Simulation summary

* CaPtP (Pmc2_1), r2SCAN cell and atomic positions, with b > c > a: r2SCAN with spin–orbit coupling + Boltzmann transport with a constant mean free path (remark: the same calculation in r2SCAN missed its lab check; its Fermi surface is small, so slight doping could change this greatly; it has a gap, or nearly one, in some functional, so may be no metal; a component's sign depends on the scattering that is assumed; so anisotropic that a polycrystal's value can lie far from the mean) ordinary RH (B ∥ a, B → 0, 295 K) 110 ×10⁻¹⁰ m³/C, 295 K ordinary Hall coeff. (low field, B along b, − for electrons, + for holes) 17.8 ×10⁻¹⁰ m³/C, low-field ordinary Hall coefficient RH at 295 K for B ∥ c -135 ×10⁻¹⁰ m³/C, direction-averaged ordinary low-field Hall coefficient RH at 295 K (negative for electrons) -2.42 ×10⁻¹⁰ m³/C
* MoSn2 (P6_222), geometry optimized at the r²SCAN level: LAK + Boltzmann transport with a constant mean free path (remark: the same calculation in r2SCAN missed its lab check; so anisotropic that a polycrystal's value can lie far from the mean) ordinary RH (B ∥ a, B → 0, 295 K) 13.2 ×10⁻¹⁰ m³/C, low-field ordinary Hall coefficient RH at 295 K for B ∥ c -9.30 ×10⁻¹⁰ m³/C, direction-averaged ordinary low-field Hall coefficient RH at 295 K (negative for electrons) 5.71 ×10⁻¹⁰ m³/C
* MoAl5 (P6_322), geometry optimized at the r²SCAN level: LAK + Boltzmann transport with a constant relaxation time (remark: the same calculation in r2SCAN missed its lab check on Hall coefficients for a constant mean free path; a component's sign depends on the scattering that is assumed) ordinary RH (B ∥ a, B → 0, 295 K) -4.18 ×10⁻¹⁰ m³/C, low-field ordinary Hall coefficient RH at 295 K for B ∥ c -1.77 ×10⁻¹⁰ m³/C, direction-averaged ordinary low-field Hall coefficient RH at 295 K (negative for electrons) -3.38 ×10⁻¹⁰ m³/C
* hcp elemental lead (P6_3/mmc), geometry optimized at the r²SCAN level: PBEsol + Boltzmann transport with a constant relaxation time (remark: the same calculation in r2SCAN missed its lab check on Hall coefficients for a constant mean free path; a component's sign depends on the scattering that is assumed) ordinary RH (B ∥ a, B → 0, 295 K) -0.132 ×10⁻¹⁰ m³/C, low-field ordinary Hall coefficient RH at 295 K for B ∥ c 0.129 ×10⁻¹⁰ m³/C, direction-averaged ordinary low-field Hall coefficient RH at 295 K (negative for electrons) -0.045 ×10⁻¹⁰ m³/C
* YAu3 (Pmmn), r2SCAN cell and atomic positions, with b > c > a: HSE06 + Boltzmann transport with a constant mean free path (remark: the same calculation in r2SCAN missed its lab check; the mean Hall coefficient's sign depends on the scattering that is assumed) ordinary RH (B ∥ a, B → 0, 295 K) -0.366 ×10⁻¹⁰ m³/C, 295 K ordinary Hall coeff. (low field, B along b, − for electrons, + for holes) 0.497 ×10⁻¹⁰ m³/C, low-field ordinary Hall coefficient RH at 295 K for B ∥ c 2.97 ×10⁻¹⁰ m³/C, direction-averaged ordinary low-field Hall coefficient RH at 295 K (negative for electrons) 1.03 ×10⁻¹⁰ m³/C
* Lu4NiGa12 (Im-3m), r2SCAN structure: PBEsol + Boltzmann transport with a constant relaxation time (remark: the same calculation in r2SCAN missed its lab check on Hall coefficients for a constant mean free path; the mean Hall coefficient's sign depends on the scattering that is assumed) ordinary low-field Hall coefficient RH at 295 K (negative for electrons) -5.83 ×10⁻¹⁰ m³/C
* NiAs-type IrSb, geometry optimized at the r²SCAN level: HSE06 + Boltzmann transport with a constant mean free path (remark: the same calculation in r2SCAN missed its lab check; the lattice has imaginary phonons at 295 K in one or more functionals; a component's sign depends on the scattering that is assumed) ordinary RH (B ∥ a, B → 0, 295 K) -0.212 ×10⁻¹⁰ m³/C, low-field ordinary Hall coefficient RH at 295 K for B ∥ c 1.11 ×10⁻¹⁰ m³/C, direction-averaged ordinary low-field Hall coefficient RH at 295 K (negative for electrons) 0.230 ×10⁻¹⁰ m³/C
* monoclinic LaPt2Ge2 (P2_1/c), r2SCAN-relaxed structure, b < c < a: r2SCAN + Boltzmann transport with a constant mean free path (remark: this method missed its lab check; the bands' parts of the mean Hall coefficient nearly cancel, so unequal scattering could change even its sign; so anisotropic that a polycrystal's value can lie far from the mean) direction-averaged ordinary low-field Hall coefficient RH at 295 K (negative for electrons) 0.849 ×10⁻¹⁰ m³/C
* CuNbTe2 (P2_1/m), r2SCAN-relaxed structure, b < a < c: r2SCAN with spin–orbit coupling + Boltzmann transport with a constant mean free path (remark: the same calculation in r2SCAN missed its lab check; so anisotropic that a polycrystal's value can lie far from the mean) direction-averaged ordinary low-field Hall coefficient RH at 295 K (negative for electrons) 0.060 ×10⁻¹⁰ m³/C
* D024 ZrPt3 (P63/mmc), r2SCAN structure: HSE06 + Boltzmann transport with a constant relaxation time (remark: the same calculation in r2SCAN missed its lab check on Hall coefficients for a constant mean free path; a component's sign depends on the scattering that is assumed; so anisotropic that a polycrystal's value can lie far from the mean) ordinary RH (B ∥ a, B → 0, 295 K) 20.0 ×10⁻¹⁰ m³/C, low-field ordinary Hall coefficient RH at 295 K for B ∥ c 70.0 ×10⁻¹⁰ m³/C, direction-averaged ordinary low-field Hall coefficient RH at 295 K (negative for electrons) 36.7 ×10⁻¹⁰ m³/C
* YIr3B2 (P6/mmm), r2SCAN structure: r2SCAN + Boltzmann transport with a constant relaxation time (remark: this method missed its lab check on Hall coefficients for a constant mean free path; so anisotropic that a polycrystal's value can lie far from the mean) ordinary RH (B ∥ a, B → 0, 295 K) 2.60 ×10⁻¹⁰ m³/C, low-field ordinary Hall coefficient RH at 295 K for B ∥ c -5.28 ×10⁻¹⁰ m³/C, direction-averaged ordinary low-field Hall coefficient RH at 295 K (negative for electrons) -0.023 ×10⁻¹⁰ m³/C
* HfRhSn (P-62m), r2SCAN structure: HSE06 + Boltzmann transport with a constant relaxation time (remark: the same calculation in r2SCAN missed its lab check on Hall coefficients for a constant mean free path; so anisotropic that a polycrystal's value can lie far from the mean; numerically unsure, as it hardly conducts in one direction) ordinary RH (B ∥ a, B → 0, 295 K) 5.23 ×10⁻¹⁰ m³/C, low-field ordinary Hall coefficient RH at 295 K for B ∥ c -15.1 ×10⁻¹⁰ m³/C, direction-averaged ordinary low-field Hall coefficient RH at 295 K (negative for electrons) -1.54 ×10⁻¹⁰ m³/C